DFT results

Calculations on BaAu2SiS3Se (space group C2, #5) (ordered, space group C2, 50% unlike pairs) with DFT-PBEsol yield an energy of formation of -0.82 eV/atom.
Calculations on laitakarite (Bi4Se3) (space group R-3m) (+2% biaxial strain in the (10-10) plane, other dimensions held) with HSE06+D3(BJ) yield an energy relative to the unstrained cell of 7.420 meV/atom and a mean in-plane stress, positive in tension of 1.940 GPa.
With DFT-r2SCAN, we obtain for Ni5TlAs (space group P4/mmm, #123) a reflectance at 589 nm of 60.63 %, a refractive index at 589 nm of 2.305, an extinction coefficient at 589 nm of 3.535, a refractive index at 193 nm of 1.685 and an extinction coefficient at 193 nm of 1.829.
Calculations on MnIr3 (space group Pm-3m) with DFT-r2SCAN yield a volume of 13.9 Å³/atom.
With DFT-HSE06, we obtain for V2PdCu (space group P4/mmm) a volume of 13.1 Å³/atom.
Calculations on MnWCo3 (space group Cc) (on the lattice of TaWCo3) with DFT-PBEsol yield a mean distance to the nearest neighbour of 2.400 Å and a mean distance from the Mn site to its 6 nearest neighbours of 2.493 Å.
Calculations on CsGeO6Br (space group P312, #149) with DFT-r2SCAN yield a density of 4.442 g/cm³, a mean distance to the nearest neighbour of 1.953 Å, a lattice constant a of 4.898 Å and a lattice constant c of 6.862 Å.
Calculations on BaYCu2Ga2 (space group P-3m1, #164) (+2.4% axial strain in the [1-100] direction) with PBEsol+SOC yield a density of states within about 0.2 eV of the Fermi level of 0.688 states/eV per atom.
With DFT-HSE06, we obtain for Pb5SnS5Se (space group Pm, #6) (+2% axial strain in the [100] direction) a calculated band gap of 0.81 eV.
With DFT-r2SCAN, we obtain for BaTlO6I (space group P312) a volume of 16.7 Å³/atom.
With DFT-HSE06, we obtain for Ta2WVTe8 (space group P3m1) (-0.8% biaxial strain in the (0001) plane) (remark: doubtful: the k-mesh, or the interpolation on it, may be too coarse) a net moment of 0.17 μB/atom.
Calculations on Lu8AsP3Sb4 (space group I4/mmm, #139) with r2SCAN+SOC yield a volume of 24.8 Å³/atom.